{"compound": "Cd₃S₂Se", "space_group": "Cmc2₁", "method": "HSEsol", "calculated smallest direct gap [eV]": 1.836}
{"compound": "V₅In", "space_group": "Cmmm", "system": "using the V₅Al cell parameters", "method": "GGA-PBEsol", "electron-phonon coupling constant λ": 0.461, "electrons' mean free path at 300 K [nm]": 3.367}